Relaxed structures from a DFT study of Mg on Ga's site at the Ga core of the 90° Shockley partial in GaSb (F-43m)

They can include metastable forms and reference structures, such as a clean host or a free molecule. Learned potentials proposed many of the starting structures, and made any amorphous part.

The defect in the dipole's cell (Ga287MgSb288, charge +1), relaxed in r2SCAN:
576
Lattice="21.2393 -21.3152 0.0118 23.7565 21.3152 -0.032 0 0 17.3492" pbc="T T T"
Sb 22.121 -18.211 0.021
Ga 24.593 -17.306 0.023
Sb 24.483 -14.651 0.013
Sb 16.975 -14.647 0.015
Ga 19.483 -13.757 0.017
Ga 26.943 -13.707 0.007
Sb 11.882 -11.099 0.026
Sb 19.445 -11.096 0.01
Sb 26.915 -11.068 -0.001
Ga 21.952 -10.211 0.006
Sb 21.988 -7.551 0.001
Ga 16.984 -6.677 -0.002
Ga 24.493 -6.655 -0.003
Ga 31.919 -6.696 0.011
Ga 9.287 -6.595 0.029
Sb 24.618 -3.994 -0.007
Sb 31.97 -4.047 0.01
Sb 9.17 -3.947 0.047
Ga 4.147 -3.108 0.029
Ga 1.241 0.447 0.045
Ga 15.56 0.67 0.018
Sb 22.85 3.103 -0.015
Sb 38.351 3.058 0.007
Sb 8.235 3.153 -0.004
Ga 25.377 4.014 -0.011
Ga 40.848 4.011 -0.005
Sb 33.097 6.604 0.024
Sb 18.046 6.68 -0.012
Sb 25.495 6.668 -0.007
Ga 28.019 7.546 0
Ga 35.629 7.522 -0.003
Ga 20.541 7.555 -0.013
Sb 20.566 10.203 -0.004
Sb 28.058 10.207 -0.001
Ga 15.609 11.051 0.019
Ga 23.056 11.103 -0.01
Ga 30.575 11.091 0.016
Sb 23.022 13.759 -0.01
Sb 30.555 13.755 0.004
Ga 18.056 14.573 -0.017
Ga 25.515 14.653 -0.008
Sb 25.407 17.311 -0.012
Ga 20.404 18.179 -0.014
Sb 3.788 -0.449 0.118
Ga 8.679 0.509 0.114
Ga 33.074 3.912 0.068
Sb 15.585 13.685 0.063
Ga 34.47 -3.259 0.186
Sb 34.99 -0.682 0.694
Ga 11.959 0.757 1.79
Sb 37.627 -0.659 1.92
Sb 30.619 -11.075 2.143
Ga 13.2 -6.611 2.148
Sb 13.298 -3.957 2.097
Sb 31.107 -0.495 2.116
Sb 23.734 -0.448 2.14
Ga 18.833 0.443 2.149
Ga 26.284 0.466 2.084
Ga 42.518 0.467 2.144
Sb 26.634 3.11 2.144
Sb 11.768 3.339 2.103
Ga 7.011 4.082 2.148
Ga 9.395 7.619 2.101
Sb 18.389 -18.199 2.183
Ga 20.878 -17.298 2.189
Sb 20.752 -14.647 2.181
Sb 28.175 -14.601 2.164
Ga 15.659 -13.806 2.183
Ga 23.241 -13.757 2.179
Sb 15.652 -11.12 2.176
Sb 23.2 -11.102 2.17
Ga 33.122 -10.279 2.155
Ga 10.622 -10.165 2.198
Ga 18.176 -10.224 2.182
Ga 25.686 -10.198 2.171
Sb 33.115 -7.655 2.159
Sb 18.219 -7.552 2.184
Sb 10.637 -7.471 2.182
Sb 25.716 -7.547 2.164
Ga 20.744 -6.67 2.172
Ga 28.208 -6.664 2.156
Sb 5.427 -3.97 2.223
Sb 20.878 -4.005 2.175
Sb 28.307 -4.01 2.155
Ga 38.008 -3.273 2.167
Ga 15.858 -3.168 2.168
Ga 30.801 -3.151 2.181
Ga 23.401 -3.098 2.158
Ga 7.93 -3.04 2.225
Sb 16.29 -0.503 2.227
Sb 4.59 3.1 2.182
Sb 19.12 3.093 2.152
Ga 36.936 3.856 2.169
Ga 21.632 3.998 2.15
Ga 29.207 3.97 2.156
Ga 14.273 4.108 2.174
Sb 29.293 6.642 2.16
Sb 36.884 6.564 2.159
Sb 14.332 6.732 2.153
Sb 21.751 6.652 2.157
Ga 16.831 7.549 2.165
Ga 31.84 7.503 2.207
Ga 24.254 7.56 2.16
Sb 16.845 10.183 2.182
Sb 24.298 10.218 2.163
Sb 31.867 10.195 2.181
Ga 19.324 11.079 2.165
Ga 26.805 11.113 2.165
Sb 19.288 13.726 2.166
Sb 26.786 13.775 2.165
Ga 21.763 14.63 2.16
Ga 29.295 14.68 2.172
Sb 21.651 17.282 2.153
Ga 24.119 18.188 2.154
Sb 23.781 20.848 2.166
Ga 35.59 -6.813 2.272
Ga 5.106 0.459 2.265
Sb 34.288 3.01 2.291
Sb 35.564 -4.184 2.373
Sb 7.706 -0.357 2.423
Ga 33.552 0.446 2.607
Sb 12.621 -0.452 4.058
Sb 41.233 -0.47 4.249
Ga 38.658 0.448 4.203
Ga 29.875 0.451 4.235
Sb 16.971 -14.662 4.347
Sb 24.476 -14.657 4.348
Ga 19.481 -13.772 4.347
Ga 26.947 -13.754 4.348
Sb 19.45 -11.112 4.342
Sb 26.902 -11.111 4.337
Ga 21.955 -10.222 4.339
Ga 29.379 -10.237 4.32
Sb 21.994 -7.563 4.333
Sb 29.38 -7.608 4.324
Sb 14.428 -7.52 4.337
Ga 31.882 -6.844 4.328
Ga 24.493 -6.657 4.33
Sb 31.886 -4.229 4.323
Sb 24.617 -4.001 4.322
Ga 12.07 -3.098 4.26
Ga 19.644 -3.103 4.345
Ga 27.118 -3.101 4.318
Sb 27.387 -0.449 4.292
Ga 1.255 0.455 4.335
Ga 22.509 0.456 4.323
Sb 15.433 3.116 4.306
Sb 22.853 3.103 4.316
Sb 38.319 3.091 4.322
Ga 17.93 3.993 4.327
Ga 25.386 4.008 4.311
Ga 40.844 3.996 4.311
Ga 10.591 4.208 4.333
Sb 18.027 6.642 4.334
Sb 25.507 6.67 4.321
Sb 10.624 6.812 4.28
Ga 20.52 7.534 4.326
Ga 35.629 7.5 4.339
Ga 13.12 7.602 4.33
Ga 28.034 7.56 4.323
Sb 13.118 10.224 4.331
Sb 20.556 10.183 4.329
Sb 28.084 10.231 4.327
Ga 23.043 11.091 4.332
Ga 30.608 11.137 4.339
Sb 23.009 13.746 4.331
Sb 30.616 13.823 4.334
Ga 18.056 14.594 4.344
Ga 25.5 14.637 4.33
Sb 25.372 17.292 4.331
Ga 20.412 18.195 4.317
Sb 22.126 -18.209 4.356
Ga 24.597 -17.305 4.362
Sb 11.881 -11.117 4.359
Ga 14.404 -10.201 4.351
Ga 16.965 -6.639 4.354
Ga 9.386 -6.522 4.361
Sb 39.219 -4.075 4.361
Sb 17.089 -3.961 4.38
Sb 9.388 -3.812 4.362
Ga 4.095 -3.122 4.371
Sb 3.766 -0.459 4.362
Sb 19.943 -0.447 4.377
Ga 15.105 0.476 4.385
Sb 30.434 3.065 4.352
Sb 8.17 3.236 4.354
Sb 33.09 6.59 4.408
Ga 15.618 11.034 4.361
Sb 15.604 13.659 4.402
Ga 34.295 -3.286 4.537
Ga 33.057 3.896 4.466
Ga 8.771 0.67 4.724
Sb 33.808 -0.693 5.062
Ga 11.019 0.667 5.81
Sb 31.157 -0.667 6.253
Sb 37.673 -0.507 6.437
Ga 42.498 0.449 6.425
Sb 11.798 3.161 6.4
Sb 18.36 -18.215 6.517
Ga 20.856 -17.317 6.522
Sb 20.739 -14.662 6.519
Sb 28.173 -14.604 6.532
Ga 15.71 -13.766 6.521
Ga 23.231 -13.772 6.518
Sb 15.684 -11.1 6.51
Sb 23.191 -11.116 6.51
Sb 30.617 -11.069 6.495
Ga 10.624 -10.179 6.529
Ga 18.201 -10.215 6.51
Ga 25.675 -10.215 6.502
Ga 33.114 -10.248 6.514
Sb 18.242 -7.552 6.502
Sb 25.701 -7.567 6.499
Sb 33.11 -7.623 6.523
Sb 10.631 -7.484 6.532
Ga 20.762 -6.667 6.499
Ga 28.19 -6.698 6.493
Ga 13.171 -6.584 6.508
Sb 28.261 -4.058 6.492
Sb 5.424 -4.009 6.521
Sb 20.9 -4.007 6.495
Sb 13.215 -3.889 6.524
Ga 30.75 -3.267 6.472
Ga 37.965 -3.171 6.508
Ga 7.922 -3.062 6.522
Ga 23.419 -3.099 6.492
Ga 15.808 -3.03 6.546
Sb 23.735 -0.449 6.483
Ga 26.248 0.483 6.473
Sb 4.576 3.111 6.527
Sb 19.12 3.086 6.496
Sb 26.61 3.124 6.49
Ga 14.277 4.029 6.484
Ga 21.633 3.99 6.485
Ga 29.164 4.007 6.489
Ga 37.041 3.983 6.529
Ga 7.012 4.076 6.549
Sb 21.751 6.648 6.493
Sb 36.951 6.649 6.506
Sb 14.321 6.67 6.482
Sb 29.277 6.669 6.502
Ga 16.811 7.531 6.506
Ga 24.256 7.548 6.491
Ga 31.816 7.542 6.542
Ga 9.397 7.62 6.472
Sb 16.84 10.17 6.527
Sb 24.298 10.206 6.496
Sb 31.858 10.221 6.518
Ga 19.324 11.059 6.499
Ga 26.805 11.094 6.497
Sb 19.299 13.703 6.498
Sb 26.775 13.755 6.497
Ga 21.763 14.64 6.497
Ga 29.281 14.647 6.498
Sb 21.652 17.298 6.494
Ga 24.122 18.201 6.499
Sb 23.807 20.864 6.472
Ga 35.597 -6.801 6.576
Sb 35.569 -4.171 6.645
Sb 7.323 -0.444 6.638
Ga 4.845 0.449 6.578
Ga 18.66 0.447 6.553
Sb 34.52 3.059 6.636
Sb 16.053 -0.363 6.707
Ga 35.245 0.489 6.944
Sb 11.038 -0.423 8.276
Ga 30.14 0.456 8.532
Ga 11.706 -3.022 8.575
Sb 20.012 -0.467 8.638
Sb 41.395 -0.47 8.635
Sb 27.553 -0.449 8.572
Ga 38.911 0.432 8.558
Ga 22.524 0.459 8.634
Sb 30.47 3.096 8.63
Ga 10.664 4.104 8.585
Sb 10.633 6.73 8.615
Ga 13.117 7.569 8.646
Sb 22.111 -18.214 8.697
Ga 24.58 -17.309 8.7
Sb 16.979 -14.658 8.691
Sb 24.479 -14.653 8.689
Ga 19.486 -13.766 8.69
Ga 26.939 -13.71 8.684
Sb 11.882 -11.104 8.702
Sb 19.453 -11.106 8.681
Sb 26.914 -11.068 8.675
Ga 14.409 -10.212 8.676
Ga 21.957 -10.216 8.678
Ga 29.396 -10.177 8.657
Sb 21.997 -7.556 8.67
Sb 14.45 -7.533 8.652
Sb 29.422 -7.539 8.666
Ga 16.987 -6.663 8.667
Ga 24.498 -6.654 8.668
Ga 31.919 -6.696 8.684
Ga 9.307 -6.63 8.704
Sb 39.206 -4.103 8.655
Sb 9.207 -3.964 8.713
Sb 17.116 -3.998 8.654
Sb 24.631 -3.994 8.66
Sb 31.971 -4.046 8.684
Ga 4.151 -3.109 8.707
Ga 19.665 -3.116 8.659
Ga 27.134 -3.089 8.657
Ga 1.229 0.444 8.723
Sb 8.254 3.109 8.675
Sb 22.853 3.105 8.657
Sb 38.35 3.056 8.683
Sb 15.512 3.232 8.666
Ga 33.073 3.911 8.742
Ga 25.378 4.016 8.66
Ga 40.85 4.002 8.671
Ga 17.989 4.06 8.661
Sb 33.096 6.603 8.699
Sb 18.064 6.69 8.671
Sb 25.497 6.671 8.666
Ga 28.021 7.55 8.674
Ga 35.629 7.517 8.672
Ga 20.549 7.568 8.664
Sb 13.12 10.192 8.653
Sb 20.574 10.212 8.671
Sb 28.062 10.212 8.674
Ga 15.606 11.05 8.694
Ga 23.061 11.109 8.665
Ga 30.582 11.095 8.691
Sb 15.583 13.685 8.738
Sb 23.024 13.763 8.665
Sb 30.556 13.765 8.679
Ga 18.055 14.574 8.658
Ga 25.517 14.654 8.667
Sb 25.41 17.311 8.664
Ga 20.4 18.18 8.662
Sb 3.771 -0.453 8.796
Ga 8.566 0.428 8.789
Ga 34.471 -3.259 8.86
Ga 14.919 0.674 8.987
Sb 34.99 -0.681 9.369
Ga 12.647 0.668 10.048
Sb 37.627 -0.659 10.596
Sb 13.234 -3.867 10.674
Ga 26.296 0.468 10.747
Sb 11.867 3.168 10.711
Sb 28.177 -14.613 10.831
Sb 15.658 -11.131 10.845
Sb 23.201 -11.102 10.846
Sb 30.615 -11.071 10.813
Ga 33.119 -10.275 10.827
Ga 18.182 -10.233 10.847
Ga 25.685 -10.195 10.845
Sb 33.113 -7.652 10.834
Sb 18.229 -7.563 10.84
Sb 25.716 -7.544 10.839
Ga 20.752 -6.675 10.838
Ga 28.206 -6.656 10.833
Ga 13.18 -6.562 10.78
Sb 20.899 -4.011 10.824
Sb 28.306 -4.003 10.832
Ga 38.005 -3.273 10.843
Ga 15.864 -3.066 10.798
Ga 23.417 -3.096 10.822
Sb 31.102 -0.494 10.788
Sb 16.424 -0.446 10.847
Sb 23.755 -0.447 10.787
Ga 18.911 0.447 10.836
Ga 42.524 0.465 10.827
Sb 19.153 3.101 10.825
Sb 26.637 3.113 10.816
Ga 36.935 3.855 10.844
Ga 21.648 4.006 10.828
Ga 29.208 3.973 10.829
Ga 7.01 4.063 10.803
Ga 14.275 4.16 10.79
Sb 29.295 6.646 10.834
Sb 36.884 6.562 10.835
Sb 21.763 6.659 10.831
Sb 14.348 6.766 10.834
Ga 9.392 7.624 10.762
Ga 16.843 7.568 10.837
Ga 24.262 7.567 10.835
Sb 24.305 10.224 10.837
Ga 19.331 11.09 10.839
Ga 26.811 11.117 10.841
Sb 19.292 13.734 10.841
Sb 26.79 13.779 10.84
Ga 21.766 14.636 10.835
Sb 21.652 17.287 10.826
Ga 24.119 18.191 10.828
Sb 18.388 -18.203 10.862
Ga 20.875 -17.3 10.867
Sb 20.751 -14.649 10.858
Ga 15.66 -13.815 10.856
Ga 23.24 -13.757 10.854
Ga 10.627 -10.167 10.875
Sb 10.638 -7.469 10.867
Ga 35.588 -6.812 10.947
Sb 5.459 -3.97 10.885
Ga 30.802 -3.151 10.856
Ga 7.973 -3.033 10.939
Sb 4.583 3.098 10.854
Ga 31.842 7.506 10.881
Sb 16.854 10.198 10.856
Sb 31.87 10.201 10.858
Ga 29.3 14.68 10.853
Sb 23.789 20.85 10.855
Sb 35.562 -4.183 11.049
Ga 5.077 0.456 10.95
Sb 34.286 3.009 10.965
Sb 7.665 -0.366 11.127
Ga 33.548 0.446 11.281
Sb 12.667 -0.377 12.579
Ga 12.124 -3.003 12.913
Sb 41.232 -0.469 12.928
Ga 38.658 0.449 12.879
Ga 29.872 0.452 12.91
Sb 15.449 3.109 12.92
Ga 10.632 4.169 12.87
Sb 10.634 6.785 12.912
Sb 22.127 -18.209 13.035
Ga 24.598 -17.305 13.035
Sb 16.971 -14.661 13.023
Sb 24.477 -14.656 13.024
Ga 19.481 -13.77 13.022
Ga 26.947 -13.754 13.011
Sb 11.883 -11.111 13.037
Sb 19.449 -11.11 13.016
Sb 26.901 -11.11 13.008
Ga 14.402 -10.186 12.999
Ga 21.954 -10.22 13.013
Ga 29.378 -10.234 12.99
Sb 21.993 -7.561 13.007
Sb 29.378 -7.605 12.999
Sb 14.427 -7.501 12.97
Ga 31.88 -6.843 13.004
Ga 16.975 -6.653 13.002
Ga 24.492 -6.654 13.005
Sb 31.884 -4.228 13.001
Sb 39.219 -4.073 13.036
Sb 17.117 -3.986 12.972
Sb 24.616 -3.998 12.996
Ga 4.106 -3.12 13.034
Ga 19.67 -3.114 12.987
Ga 27.117 -3.097 12.996
Sb 20.067 -0.467 13.012
Sb 27.382 -0.445 12.967
Ga 15.157 0.45 12.962
Ga 1.268 0.457 13.028
Ga 22.592 0.458 12.995
Sb 22.872 3.11 12.993
Sb 30.433 3.066 13.027
Sb 38.319 3.091 12.998
Sb 8.188 3.24 13.005
Ga 17.933 3.995 12.982
Ga 25.398 4.015 12.99
Ga 40.843 3.996 12.989
Sb 18.037 6.645 13.001
Sb 25.516 6.676 12.996
Ga 20.527 7.538 12.997
Ga 35.629 7.505 13.015
Ga 13.115 7.618 12.991
Ga 28.041 7.567 12.999
Sb 13.115 10.236 13.007
Sb 20.561 10.187 13.001
Sb 28.09 10.238 13.003
Ga 15.618 11.039 13.032
Ga 23.047 11.095 13.005
Ga 30.615 11.147 13.018
Sb 23.013 13.749 13.004
Sb 30.628 13.835 13.013
Ga 18.056 14.596 13.019
Ga 25.504 14.641 13.005
Sb 25.38 17.296 12.996
Ga 20.412 18.196 12.992
Ga 9.399 -6.499 13.05
Sb 9.43 -3.789 13.066
Sb 3.784 -0.456 13.069
Ga 33.056 3.898 13.141
Sb 33.091 6.593 13.083
Sb 15.604 13.663 13.077
Ga 34.293 -3.286 13.214
Ga 8.785 0.676 13.388
Sb 33.803 -0.693 13.737
Ga 11.088 0.775 14.361
Sb 31.151 -0.666 14.93
Sb 11.792 3.245 15.019
Ga 13.201 -6.561 15.146
Sb 13.301 -3.893 15.115
Ga 30.746 -3.267 15.149
Sb 37.669 -0.507 15.11
Ga 42.498 0.451 15.102
Ga 14.273 4.05 15.056
Sb 14.329 6.687 15.142
Ga 9.408 7.608 15.107
Sb 18.362 -18.211 15.194
Ga 20.858 -17.313 15.2
Sb 20.739 -14.657 15.196
Sb 28.177 -14.591 15.197
Ga 15.706 -13.752 15.19
Ga 23.231 -13.769 15.193
Sb 15.676 -11.084 15.173
Sb 23.188 -11.113 15.187
Sb 30.622 -11.077 15.157
Ga 10.628 -10.156 15.206
Ga 18.197 -10.211 15.182
Ga 25.674 -10.214 15.175
Ga 33.114 -10.245 15.191
Sb 25.697 -7.566 15.175
Sb 33.11 -7.62 15.2
Sb 10.648 -7.459 15.217
Sb 18.236 -7.549 15.171
Ga 20.757 -6.669 15.174
Ga 28.188 -6.7 15.17
Sb 28.255 -4.058 15.171
Sb 5.414 -4.002 15.185
Sb 20.894 -4.01 15.164
Ga 15.868 -3.153 15.157
Ga 37.965 -3.171 15.184
Ga 7.913 -3.081 15.221
Ga 23.416 -3.1 15.168
Sb 16.277 -0.487 15.153
Sb 23.754 -0.451 15.178
Ga 18.833 0.446 15.17
Ga 26.262 0.484 15.162
Sb 4.591 3.116 15.196
Sb 19.129 3.095 15.155
Sb 26.616 3.126 15.17
Ga 21.644 3.998 15.161
Ga 29.169 4.01 15.166
Ga 37.041 3.986 15.204
Ga 7.021 4.094 15.191
Sb 21.757 6.653 15.165
Sb 29.281 6.672 15.178
Sb 36.951 6.653 15.181
Ga 16.818 7.541 15.166
Ga 31.82 7.548 15.218
Ga 24.262 7.552 15.166
Sb 16.843 10.177 15.199
Sb 24.3 10.209 15.17
Sb 31.864 10.229 15.195
Ga 19.328 11.062 15.171
Ga 26.807 11.098 15.172
Sb 19.301 13.705 15.172
Sb 26.779 13.759 15.171
Ga 21.765 14.642 15.171
Ga 29.286 14.653 15.176
Sb 21.657 17.299 15.166
Ga 24.128 18.202 15.169
Sb 23.806 20.864 15.153
Ga 35.597 -6.8 15.251
Sb 35.569 -4.171 15.32
Sb 7.404 -0.439 15.344
Ga 4.908 0.461 15.273
Sb 34.52 3.061 15.31
Ga 35.241 0.49 15.618
Sb 11.208 -0.309 16.89
Ga 38.906 0.433 17.23
Ga 30.14 0.455 17.213
Ga 10.636 4.149 17.213
Ga 14.408 -10.201 17.347
Ga 29.403 -10.191 17.326
Sb 14.443 -7.527 17.321
Sb 29.425 -7.55 17.339
Sb 39.209 -4.103 17.328
Sb 17.125 -4.013 17.339
Ga 19.668 -3.13 17.339
Ga 27.126 -3.091 17.337
Mg 11.787 -3.015 17.288
Sb 20.018 -0.479 17.336
Sb 27.554 -0.451 17.262
Sb 41.389 -0.472 17.307
Ga 22.531 0.457 17.328
Sb 30.472 3.095 17.306
Sb 15.436 3.264 17.306
Ga 17.977 4.042 17.325
Sb 10.629 6.764 17.279
Ga 13.121 7.567 17.312
Sb 13.125 10.191 17.329
